r2SCAN meta-GGA predicts that a substitutionally disordered alloy of Ag₂.₂₅Cu₀.₇₅PS₄ (Pmn2₁, #31) has an energy of formation of -0.28 eV/atom. r2SCAN+rVV10 with HSE06 band edges predicts that lanthanum substituting for mercury in Hg₂ZnTe₃ (mercury zinc telluride) (Cc, #9) (Wyck. 4a, frac. coords. 0 0.08 0) has a transition level above valence band (+1/0) of 0.66 eV and a transition level below conduction band (+1/0) of 0.00 eV. r2SCAN meta-GGA gives a dilute Al solute in Zr3V3C (Fd-3m) (remark: it replaces V; with a chemical potential of 0.0 eV for the replaced atom) a heat of solution from its element of -1.36 eV. r2SCAN meta-GGA predicts that a (01-1) slab of Ge₂O₃F₂ (P-1, #2) (outermost layer F (out of OF₂), subsurface a half-occupied layer of Ge, OF (out of OF₂) and O) has a surface energy of 0.45 J/m2. r2SCAN meta-GGA gives a neutral oxygen vacancy in SbO(AsO₄) (P2₁2₁2₁, #19) (4a site (0.18, 0.61, 0.25), O-rich conditions) a unrelaxed formation energy of 3.19 eV and a change of net moment of 0.0 μB. r2SCAN with HSE06 band edges predicts that OsGa₃ intermetallic (P4₂/mnm, #136) has a p type limit above valence band of -0.50 eV and a n type limit below conduction band of -0.53 eV. r2SCAN meta-GGA gives a (001) slab of Pd₂Si (dipalladium silicide) (P4/nmm, #129) (outermost layer Pd, subsurface Si) a surface energy of 1.51 J/m2. r2SCAN meta-GGA gives a substitutionally disordered alloy of Al₀.₇₅Y₀.₂₅B₂ (P6/mmm, #191) an energy of formation of -0.14 eV/atom.